When an O atom (bonded to 2 Ga and 1 Zn; 3.73 Å from the defect) at interstitial H (charge -1; as H on metal; nearest metals Zn at 1.6 Å, Zn at 1.7 Å, Zn at 2.8 Å, Zn at 2.8 Å and Ga at 2.9 Å) in non-crystalline In–Ga–Zn oxide with [In]:[Ga]:[Zn] = 1:3:6 is calculated with LAK on r²SCAN geometries (remark: such values missed their lab check; a learned potential made the glass; usually not the lowest form at this charge; includes a lasting rearrangement of the glass), the C_Q(¹⁷O) is 5.59 MHz. We ran DFT-r2SCAN on an O atom (bonded to 3 Ga; 2.33 Å from the defect) at an O vacancy holding two H (charge 0; as two H on metals; the missing O was bonded to 3 Ga; nearest metals Ga at 1.9 Å, Ga at 2.2 Å, Ga at 2.6 Å, Ga at 2.7 Å and Ga at 2.9 Å) in amorphous-phase Ga2O3 (remark: such values missed their lab check; a learned potential made the glass) and found that its C_Q(¹⁷O) is 5.01 MHz and its electric field gradient asymmetry parameter is 0.47. When an O atom (bonded to 4 Zn; 3.55 Å from the defect) at interstitial H (charge -1; as a hydroxyl; nearest metals Zn at 2.5 Å, Ga at 2.5 Å, Zn at 2.6 Å, Ga at 2.7 Å and Zn at 2.8 Å) in non-crystalline In–Ga–Zn oxide with [In]:[Ga]:[Zn] = 1:1:2 is calculated with LAK on r²SCAN geometries (remark: such values missed their lab check; a learned potential made the glass; metals trap two of the electrons, and in HSE06 such forms are almost never as stable as charge +1; includes a lasting rearrangement of the glass), the C_Q(¹⁷O) is 2.21 MHz. We ran DFT-r2SCAN on an O atom (bonded to 3 Ga; 3.15 Å from the defect) at interstitial H (charge +1; as a hydroxyl; nearest metals Ga at 2.3 Å, Ga at 2.4 Å, Ga at 2.7 Å, Ga at 2.9 Å and Ga at 3.0 Å) in amorphous gallium zinc oxide with an atomic Ga:Zn ratio of 5:1 (remark: such values missed their lab check; a learned potential made the glass) and found that its C_Q(¹⁷O) is 5.09 MHz and its electric field gradient asymmetry parameter is 0.59. We ran DFT-r2SCAN on an O atom (bonded to 3 In; 2.73 Å from the defect) at an O vacancy holding one H (charge -1; as H on metal; the missing O was bonded to 3 In and 1 Ga; nearest metals Ga at 1.7 Å, In at 1.9 Å, In at 2.4 Å, In at 2.5 Å and In at 3.6 Å) in amorphous indium gallium oxide with an atomic In:Ga ratio of 3:1 (remark: such values missed their lab check; a learned potential made the glass; it may ionize in a larger cell; metals trap two of the electrons, and in HSE06 such forms are almost never as stable as charge +1) and found that its C_Q(¹⁷O) is 4.03 MHz and its electric field gradient asymmetry parameter is 0.63. We ran DFT-r2SCAN on an O atom (bonded to 4 Zn; 3.41 Å from the defect) at an O vacancy (charge +2; the missing O was bonded to 1 Ga and 2 Zn; nearest metals Zn at 1.7 Å, Ga at 2.6 Å, Zn at 3.1 Å, Zn at 3.2 Å and Ga at 3.3 Å) in amorphous Ga-Zn oxide (Ga:Zn = 1:2) (remark: such values missed their lab check; a learned potential made the glass) and found that its C_Q(¹⁷O) is -2.35 MHz and its electric field gradient asymmetry parameter is 0.67. When an O atom (bonded to 2 In and 2 Ga; 3.42 Å from the defect) at interstitial H (charge +1; as a hydroxyl; nearest metals In at 2.5 Å, Ga at 2.5 Å, Ga at 2.7 Å, Ga at 3.1 Å and Ga at 3.1 Å) in amorphous indium gallium oxide with an atomic In:Ga ratio of 1:1 is calculated with HSE06 on r²SCAN geometries (remark: such values missed their lab check; a learned potential made the glass; includes a lasting rearrangement of the glass), the C_Q(¹⁷O) is 3.43 MHz. When an O atom (bonded to 3 In and 1 Ga at 1.89 to 2.40 Å) in non-crystalline In–Ga–Zn oxide with [In]:[Ga]:[Zn] = 4:1:1 (undefected host, quenched structure no. 6) is calculated with LAK on r²SCAN geometries (remark: such values missed their lab check; a learned potential made the glass), the C_Q(¹⁷O) is -5.28 MHz. When an O atom (bonded to 1 In, 1 Ga and 1 Zn; 3.56 Å from the defect) at an O vacancy (charge 0; the missing O was bonded to 3 In; nearest metals In at 1.9 Å, In at 1.9 Å, In at 2.5 Å, In at 3.0 Å and Ga at 3.4 Å) in non-crystalline In–Ga–Zn oxide with [In]:[Ga]:[Zn] = 3:2:1 is calculated with DFT-r2SCAN (remark: such values missed their lab check; a learned potential made the glass), the C_Q(¹⁷O) is 6.21 MHz and the electric field gradient asymmetry parameter is 0.26. We ran HSE06 on r²SCAN geometries on an O atom (bonded to 1 Ga and 2 Zn; 3.42 Å from the defect) at an O vacancy holding two H (charge +2; as one H on metal and a hydroxyl; the missing O was bonded to 2 Ga and 1 Zn; nearest metals Zn at 1.7 Å, Ga at 1.8 Å, Ga at 3.0 Å, Ga at 3.1 Å and Ga at 3.6 Å) in amorphous gallium zinc oxide with an atomic Ga:Zn ratio of 1:1 (remark: such values missed their lab check; a learned potential made the glass; includes a lasting rearrangement of the glass) and found that its C_Q(¹⁷O) is 4.50 MHz. When an O atom (bonded to 2 In and 2 Zn; 3.23 Å from the defect) at an O vacancy with one H 2.9 Å away (charge -1; as H on metal; the missing O was bonded to 2 Ga and 1 Zn; the metals nearest to the vacant site are In at 2.1 Å, In at 2.1 Å, Zn at 2.2 Å, Zn at 3.3 Å and Ga at 3.4 Å) in non-crystalline In–Ga–Zn oxide with [In]:[Ga]:[Zn] = 2:1:2 is calculated with LAK on r²SCAN geometries (remark: such values missed their lab check; a learned potential made the glass; it may ionize in a larger cell; metals trap two of the electrons, and in HSE06 such forms are almost never as stable as charge +1; includes a lasting rearrangement of the glass), the C_Q(¹⁷O) is 2.22 MHz. When an O atom (of a hydroxyl; neighbours Ga at 1.87 Å (which has 4 O), Ga at 1.96 Å (3 O); H at 0.969 Å; 0.97 Å from the defect) at an O vacancy holding two H (charge +2; as one H on metal and a hydroxyl; the missing O was bonded to 2 Ga and 1 Zn; nearest metals Ga at 1.8 Å, Ga at 1.9 Å, Zn at 3.2 Å, Ga at 3.4 Å and Ga at 3.5 Å) in amorphous Ga-Zn oxide (Ga:Zn = 2:1) is calculated with DFT-r2SCAN (remark: such values missed their lab check; a learned potential made the glass; the sign means little, as η is near 1), the C_Q(¹⁷O) is 7.81 MHz and the electric field gradient asymmetry parameter is 0.81. We ran LAK on r²SCAN geometries on an O atom (bonded to 1 In, 2 Ga and 1 Zn at 1.89 to 2.19 Å) in non-crystalline In–Ga–Zn oxide with [In]:[Ga]:[Zn] = 2:3:1 (undefected host, quenched structure no. 5) (remark: such values missed their lab check; a learned potential made the glass) and found that its C_Q(¹⁷O) is 4.24 MHz. We ran HSE06 on r²SCAN geometries on an O atom (bonded to 1 In and 3 Zn; 3.53 Å from the defect) at an O vacancy (charge +2; the missing O was bonded to 2 In and 2 Zn; nearest metals In at 2.2 Å, Zn at 2.3 Å, Zn at 2.5 Å, In at 2.7 Å and Zn at 2.9 Å) in amorphous indium zinc oxide with an atomic In:Zn ratio of 1:1 (remark: such values missed their lab check; a learned potential made the glass; includes a lasting rearrangement of the glass) and found that its C_Q(¹⁷O) is -2.76 MHz. When an O atom (bonded to 3 In and 1 Zn; 3.64 Å from the defect) at interstitial H (charge -1; as H on metal; nearest metals In at 1.8 Å, In at 2.2 Å, In at 2.8 Å, Ga at 3.6 Å and In at 3.6 Å) in non-crystalline In–Ga–Zn oxide with [In]:[Ga]:[Zn] = 3:1:1 is calculated with HSE06 on r²SCAN geometries (remark: such values missed their lab check; a learned potential made the glass; the structure isn't a minimum in HSE06; usually not the lowest form at this charge; includes a lasting rearrangement of the glass), the C_Q(¹⁷O) is 4.04 MHz. We ran DFT-r2SCAN on an O atom (bonded to 2 In and 2 Zn; 2.70 Å from the defect) at an O vacancy with one H 3.9 Å away (charge -1; as H on metal; the missing O was bonded to 2 In and 1 Ga; the metals nearest to the vacant site are In at 1.6 Å, In at 2.0 Å, In at 2.9 Å, In at 3.5 Å and Ga at 3.5 Å) in low-density a-InGaZnO4 model with ρ = 5.24 g·cm⁻³ (remark: such values missed their lab check; a learned potential made the glass; metals trap two of the electrons, and in HSE06 such forms are almost never as stable as charge +1) and found that its C_Q(¹⁷O) is -2.34 MHz and its electric field gradient asymmetry parameter is 0.55. When an O atom (bonded to 3 In; 1.83 Å from the defect) at interstitial H (charge +1; as a hydroxyl; nearest metals In at 2.5 Å, In at 2.6 Å, In at 2.7 Å, In at 2.8 Å and In at 3.0 Å) in amorphous-phase In2O3 is calculated with HSE06 on r²SCAN geometries (remark: such values missed their lab check; a learned potential made the glass), the C_Q(¹⁷O) is 4.00 MHz. We ran LAK on r²SCAN geometries on an O atom (bonded to 3 In; to 4 In without the defect; 3.79 Å from the defect) at interstitial H (charge +1; as a hydroxyl; nearest metals In at 2.6 Å, In at 2.6 Å, Zn at 2.7 Å, Zn at 2.7 Å and In at 3.0 Å) in non-crystalline In–Ga–Zn oxide with [In]:[Ga]:[Zn] = 5:1:6 (remark: such values missed their lab check; a learned potential made the glass) and found that its C_Q(¹⁷O) is 3.89 MHz. When an O atom (bonded to 3 Ga; 2.59 Å from the defect) at interstitial H (charge +1; as a hydroxyl; nearest metals Ga at 2.3 Å, Ga at 2.7 Å, In at 2.7 Å, Ga at 2.8 Å and Ga at 2.9 Å) in amorphous indium gallium oxide with an atomic In:Ga ratio of 1:2 is calculated with LAK on r²SCAN geometries (remark: such values missed their lab check; a learned potential made the glass; includes a lasting rearrangement of the glass), the C_Q(¹⁷O) is 4.03 MHz. When an O atom (bonded to 1 In and 3 Zn; 3.59 Å from the defect) at an O vacancy (charge +2; the missing O was bonded to 4 Zn; nearest metals Zn at 1.9 Å, Zn at 2.2 Å, Zn at 2.5 Å, Zn at 2.5 Å and Zn at 3.3 Å) in amorphous indium zinc oxide with an atomic In:Zn ratio of 1:5 is calculated with HSE06 on r²SCAN geometries (remark: such values missed their lab check; a learned potential made the glass), the C_Q(¹⁷O) is -2.31 MHz. We ran LAK on r²SCAN geometries on an O atom (bonded to 3 In and 1 Zn; 3.46 Å from the defect) at an O vacancy holding two H (charge +2; as one H on metal and a hydroxyl; the missing O was bonded to 4 In; nearest metals In at 2.1 Å, In at 2.3 Å, In at 2.3 Å, In at 2.7 Å and Zn at 3.7 Å) in amorphous indium zinc oxide with an atomic In:Zn ratio of 2:1 (remark: such values missed their lab check; a learned potential made the glass) and found that its C_Q(¹⁷O) is 1.59 MHz. We ran LAK on r²SCAN geometries on an O atom (bonded to 3 In and 1 Ga; 3.09 Å from the defect) at an O vacancy (charge 0; the missing O was bonded to 2 In and 1 Ga; nearest metals Ga at 1.5 Å, In at 1.6 Å, In at 2.3 Å, In at 3.2 Å and In at 3.5 Å) in non-crystalline In–Ga–Zn oxide with [In]:[Ga]:[Zn] = 10:1:1 (remark: such values missed their lab check; a learned potential made the glass) and found that its C_Q(¹⁷O) is -3.30 MHz. When an O atom (bonded to 1 In and 3 Zn; 3.77 Å from the defect) at interstitial H (charge -1; as a hydroxyl; nearest metals In at 2.4 Å, In at 2.5 Å, Zn at 2.6 Å, Zn at 2.8 Å and In at 3.0 Å) in amorphous indium zinc oxide with an atomic In:Zn ratio of 1:3 is calculated with DFT-r2SCAN (remark: such values missed their lab check; a learned potential made the glass; it may ionize in a larger cell; metals trap two of the electrons, and in HSE06 such forms are almost never as stable as charge +1), the C_Q(¹⁷O) is -3.71 MHz and the electric field gradient asymmetry parameter is 0.27. We ran LAK on r²SCAN geometries on an O atom (bonded to 3 In and 1 Zn at 1.96 to 2.39 Å) in amorphous In-Ga-Zn oxide (In:Ga:Zn = 1:2:1) (defect-free, quenched sample 8) (remark: such values missed their lab check; a learned potential made the glass; the sign means little, as η is near 1) and found that its C_Q(¹⁷O) is -2.07 MHz.